| crystal | space group | functional | mean Bader charge on yttrium atoms [e] | mean Bader charge on gold atoms [e] | mean Bader charge on phosphorus atoms [e] | mean Bader charge on selenium atoms [e] |
|---|---|---|---|---|---|---|
| monoclinic Y<sub>4</sub>AuPSe<sub>2</sub> | P2/m, #10 | r2SCAN | 1.78 | -2.01 | -2.04 | -1.53 |